{"compound": "PtY5S4 (100) surface", "space_group": "I4/mmm, No. 139", "system": "3.9 Å film", "method": "r²SCAN+SOC", "E_vac − EF [eV]": 3.01}
{"compound": "Ba3Mg2In7", "space_group": "C2/m", "system": "neutral Mg vacancy, 36-atom cell", "method": "r2SCAN", "D(E) averaged from about 0.4 eV below to about 0.4 eV above EF [states/eV per atom]": 0.445}
{"compound": "RhCr (110) surface", "space_group": "P4/mmm, No. 123", "system": "7.4 Å film", "method": "v2-sregTM", "calculated electronic band gap [eV]": 0.00}
{"compound": "Cu3CdCa4O8", "space_group": "I4/mmm, No. 139", "method": "r2SCAN", "atomic volume [A^3/atom]": 12.3}
{"compound": "NbRbFr2Te4", "space_group": "I-42m, No. 121", "method": "r2SCAN", "calculated min. direct gap [eV]": 1.505}
{"compound": "BiTa3K4O12", "space_group": "Im-3m, No. 229", "method": "BLYP", "remark": "doubtful: it includes the strain energy of another functional's geometry", "E_f [eV per atom]": -2.45}
{"compound": "β-lead(IV) oxide", "system": "W_Pb, 1 in 8", "method": "PBEsol", "calculated E_LUMO − E_HOMO [eV]": 0.000}
{"compound": "Cd2SrK2O4", "space_group": "C2/m, No. 12", "system": "Sr_Cd⁰, 27-atom cell, from the pure elements", "method": "MACE-MPA-0 (machine-learned potential)", "E_form [eV]": -2.27}
{"compound": "ordered Ba0.5Sr0.5AgTeF", "space_group": "P4mm, No. 99", "system": "Y_Sr, 1 in 4", "method": "r²SCAN+SOC", "remark": "doubtful: it includes the strain energy of another functional's geometry", "energy of substitution [eV]": 1.91}
{"compound": "Cs2MgFeC6N6", "space_group": "Fm-3m", "system": "B substituting for C, 1 in 12", "method": "HSE06", "lattice constant a [angstrom]": 10.48, "mean dopant–nearest-neighbour distance [angstrom]": 1.263, "volumetric strain based on volume per atom [%]": 1.523}
{"compound": "Y3Sb2Se (11-20) surface", "space_group": "P-3m1, No. 164", "system": "6.4 Å film", "method": "PBEsol", "specific surface energy [J m-2]": 1.14}
{"compound": "AuTa4SiC2 (11-20) surface", "space_group": "P-6m2, No. 187", "system": "7.9 Å film", "method": "MACE-MPA-0 (machine-learned potential)", "specific surface energy [J m-2]": 2.31}
{"compound": "MnCa5P4", "space_group": "Cm, No. 8", "system": "V_Ca⁰ (site 5 of 5), 30-atom cell", "method": "PBEsol+DMFT", "remark": "not the ground state", "largest paramagnetic-state d-shell local moment at long times [μ_B]": 4.563, "max. instantaneous d moment [μ_B]": 4.618}
{"compound": "WVTi (100) surface", "space_group": "P4/nmm, No. 129", "system": "10.8 Å film", "method": "r2SCAN", "mean nearest-neighbour (NN) spacing [angstrom]": 2.599, "extent of the slab's atomic coordinates along the surface normal [angstrom]": 9.296, "minimum nearest-neighbour distance [angstrom]": 2.480}
{"compound": "Mg3BN3 (magnesium boron nitride)", "space_group": "P4/mmm, No. 123", "system": "Sb_Mg (5-fold site), 1 in 24", "method": "PBEsol", "remark": "doubtful", "total magnetization of the cell [μ_B]": 0.110, "largest local magnetic moment (spin contribution) [μ_B]": 0.003}
{"compound": "Pb3Cd2S5", "space_group": "C2/m", "method": "r2SCAN", "lattice constant a [angstrom]": 7.053, "b [angstrom]": 4.072, "lattice constant c [angstrom]": 16.84}
{"compound": "SnCdNaKS4", "space_group": "I-4, No. 82", "method": "r²SCAN+rVV10", "remark": "doubtful: it relaxed to a cell whose proportions differ from the given one's by over 8%", "CBM effective mass [mₑ]": 0.30}
{"compound": "Ga2InTeSe2", "space_group": "P1, No. 1", "system": "V_In⁰ (next to 1 Ga and 3 Se), 36-atom cell, from the pure elements", "method": "LDA", "remark": "doubtful: it includes the strain energy of another functional's geometry", "E_form [eV]": 2.64}
{"compound": "MgLuAlO4", "space_group": "R3m", "system": "(11-20) surface, 6.7 Å film", "method": "r²SCAN+D3(BJ)", "VBM depth below vacuum [eV]": 5.74}
{"compound": "Na10SrSn12", "space_group": "I-43m", "system": "neutral Na vacancy (16-fold site), 46-atom cell", "method": "r2SCAN", "mean radial shift ⟨Δr⟩ of the defect's first neighbours (negative if inward) [angstrom]": -0.021, "largest displacement magnitude among host-lattice atoms [angstrom]": 0.051}
{"compound": "InZnMoF6 (11-20) surface", "space_group": "P312, No. 149", "system": "5.5 Å film", "method": "LDA", "largest local magnetic moment (spin contribution) [μ_B]": 2.529}
{"compound": "Sc3Y5As8", "space_group": "R-3m, No. 166", "method": "PBEsol", "elastic tensor component C44 [GPa]": 70.27, "ν_VRH": 0.242, "longitudinal sound speed in the polycrystalline material [km/s]": 5.353, "aggregate shear-wave velocity VS [km/s]": 3.121, "ΘD (elastic) [K]": 366.2}
{"compound": "ordered NbCoSi0.25Ge0.75", "space_group": "P-43m, No. 215", "method": "HSE06", "atomic volume [A^3/atom]": 14.8}
{"compound": "Sn5BaTe6 (010) surface", "space_group": "C2/m, No. 12", "system": "20.4 Å film", "method": "LDA", "VBM depth below vacuum [eV]": 5.02}
{"compound": "NbZrSb (100) surface", "space_group": "Pnma, No. 62", "system": "11.0 Å film", "method": "r2SCAN", "specific surface energy [J m-2]": 2.19}
{"compound": "CoCr5Mn3", "space_group": "Imm2, No. 44", "method": "PBEsol", "E_f [eV per atom]": 0.06}
{"compound": "Cu2SiSe3 (100) surface", "space_group": "Imm2, No. 44", "system": "11.7 Å film", "method": "PBEsol", "E_vac − E_CBM [eV]": 4.74}
{"compound": "AgY4La (110) surface", "space_group": "P4/mmm, No. 123", "system": "10.1 Å film", "method": "mBEEF", "D(E) averaged from about 0.2 eV below to about 0.2 eV above EF [states/eV per atom]": 1.352}
{"compound": "Zr5Te6", "space_group": "P-3m1, No. 164", "system": "Br_Te (site 3 of 3), 1 in 18", "method": "r²SCAN+SOC", "D(E) averaged from about 0.4 eV below to about 0.4 eV above EF [states/eV per atom]": 0.554}
{"compound": "InRbCs2I4", "space_group": "P2/m, No. 10", "system": "Br_I (next to 3 Cs, 1 In and 2 Rb), 1 in 16", "method": "r²SCAN+rVV10", "remark": "doubtful: it includes the strain energy of another functional's geometry", "energy of substitution [eV]": -0.38}
{"compound": "MgCdHg2Te4", "space_group": "P-42m", "method": "r2SCAN", "lattice constant a [angstrom]": 6.554, "lattice constant c [angstrom]": 6.519}
{"compound": "AlFeCo2", "space_group": "Fm-3m, No. 225", "system": "Cu_Fe, 12.5% Cu", "method": "optB86b-vdW", "D(E) averaged from about 0.4 eV below to about 0.4 eV above EF [states/eV per atom]": 0.529, "near-EF spin polarization [%]": -10.63, "total magnetization of the cell [μ_B]": 33.29, "largest local magnetic moment (spin contribution) [μ_B]": 2.678}